Simulation summary

Task: estimate the r2SCAN result for the Sc-Zr-Ni-Sn compound ScZrNi2Sn2 [R3m].
Answer: bulk elastic modulus 116 GPa